Al2O3 on Al0.25Ga0.75N(0001), O vacancy with added F (charge +1; 0.8 Å into the amorphous Al2O3 from the interface at the Ga face (0001) of Al0.25Ga0.75N; nearest its centre are F at 0.0 Å, Al at 1.9 Å and Ga at 2.0 Å) in a stack by PBEsol on HSE06 geometries (remark: atoms' shifts narrowly missed their lab check; one small model of the interface; the glass has partly ordered) -> mean initial-state O 1s core-level shift (CLS) in binding energy due to the defect for 2 atoms at 2.7 Å from its centre 0.53 eV, mean initial-state O 1s core-level shift (CLS) in binding energy due to the defect for 2 atoms at 2.9 Å from its centre 0.45 eV, defect-induced initial-state N 1s CLS of a single atom at 3.1 Å from the centre of the defect 0.45 eV, defect-induced initial-state Al 2p CLS of a single atom at 3.1 Å from the centre of the defect 0.47 eV, defect-induced initial-state O 1s CLS of a single atom at 3.2 Å from the centre of the defect 0.35 eV, defect-induced initial-state N 1s CLS of a single atom at 3.2 Å from the centre of the defect 0.47 eV